Compound, Case, Theory, Remark, Result
4H-SiC (P63mc) with a substitutional Ti concentration of 3.0×10²¹/cm³ (6.25% of C lattice sites), "periodically repeated neutral dopants, k site coordinated by 4 Si, r2SCAN lattice constants of the pristine host, site symmetry m, no SOC", HSE06 on r²SCAN geometries, not checked against measurements; the structure may be peculiar to so small a cell, calculated mean energy of the third-lowest impurity band in the gap (above the valence band edge) 2.39 eV; calculated bottom of the third-lowest impurity band in the gap (above the valence band edge) 1.95 eV; calculated top of the third-lowest impurity band in the gap (above the valence band edge) 2.62 eV; filling of the third-lowest impurity band in the gap 100 %; share on Ti of the third-lowest impurity band in the gap 53 %; share on Ti's neighbors of the third-lowest impurity band in the gap 21 %
Ia-3 In2O3 containing 1.9×10²¹ Se atoms/cm³ in place of 4.17% of the O atoms, "non-SOC calculation, ordered array of neutral impurities, host at its undoped r2SCAN lattice constants", TASK on r²SCAN geometries, not checked against measurements, calculated mean energy of the third-lowest impurity band in the gap (above the valence band edge) 0.76 eV; calculated bottom of the third-lowest impurity band in the gap (above the valence band edge) 0.71 eV; calculated top of the third-lowest impurity band in the gap (above the valence band edge) 0.830 eV; filling of the third-lowest impurity band in the gap 100 %; share on Se of the third-lowest impurity band in the gap 31 %; share on Se's neighbors of the third-lowest impurity band in the gap 7 %
"Sb-doped GaN (P63mc, 6.25% of N sites substituted, 2.7×10²¹ cm⁻³)", "non-SOC calculation, ordered array of neutral impurities, host at its undoped r2SCAN lattice constants", LAK on r²SCAN geometries, not checked against measurements; the valence band edge is ill-defined, calculated mean energy of the third-lowest impurity band in the gap (above the valence band edge) 1.56 eV; calculated bottom of the third-lowest impurity band in the gap (above the valence band edge) 0.75 eV; calculated top of the third-lowest impurity band in the gap (above the valence band edge) 2.19 eV; filling of the third-lowest impurity band in the gap 100 %; share on Sb of the third-lowest impurity band in the gap 42 %; share on Sb's neighbors of the third-lowest impurity band in the gap 23 %